{"compound": "Nb-W-Pt-Al compound Nb3W3PtAl", "space_group": "No. 146", "method": "DFT-r2SCAN", "ρ [g/cm^3]": 13.32, "mean nearest-neighbour distance [angstrom]": 2.597, "a-axis length [angstrom]": 7.209, "c-axis length [angstrom]": 8.740, "average nearest-neighbor distance around W (CN = 14) [angstrom]": 2.948, "average nearest-neighbor distance around Nb (CN = 14) [angstrom]": 2.957}